DFT results

[r2SCAN+D3(BJ)-ATM] ScHfTaO₆ (space group P4₂nm, No. 102): directional harmonic mean hole mass ⟨1/mh*⟩⁻¹ = 2.064 m_e